DFT results

- V-Fe compound V2Fe (P-3m1), pressure: 2.5 GPa: r²SCAN V/N 11.8 Å3/atom
- Al2AsSb (P-4m2), under biaxial strain of -2.4% in the (001) plane: HSE calculated smallest direct gap 1.366 eV, strain energy per atom 9.984 meV per atom, ⟨σ∥⟩ (tension positive) -2.704 GPa
- Ga2NP (P4/mmm): optB88-vdW DOS near EF (about ±0.4 eV) 0.430 states/eV per atom
- Sc3AlO (scandium aluminum oxide) (Pmmm), lattice fixed to that of Sc3InO: r²SCAN DOS near EF (about ±0.2 eV) 0.536 states/eV per atom, isotropically averaged Drude plasma energy 3.290 eV, direction-averaged resistivity scaling figure of merit (ρ0λ) 17.61 10⁻¹⁶ Ω m²
- In5P4Sb (Cm): DFT-LDA V/N 26.5 Å3/atom
- AlP (aluminum phosphide) (P4_2/mnm), under biaxial strain of +1% in the (100) plane: rSCAN V/N 21.6 Å3/atom
- α-B (R-3m), pressure: 7.5 GPa: DD-RSH-CAM calculated VBM–CBM gap 1.94 eV [experiment: B (β, R-3m) at ambient pressure: band gap 1.5 eV (300 K)]
- BeMn3Te4 (beryllium manganese telluride) (P3m1): r²SCAN+rVV10 (remark: not the ground state) largest single-site spin moment (m_max) 4.459 μB